Q: What does DFT-r2SCAN give for InGa4N5 (Cm) (at 6 GPa)?
A: The hole eff. mass (directional harmonic avg.) is 0.383 m_e.

Task: estimate the DFT-r2SCAN result for orthorhombic Ag2 B1 Ga1 Se4 (Aem2) (remark: doubtful).
Answer: hole eff. mass (directional harmonic avg.) 0.262 m_e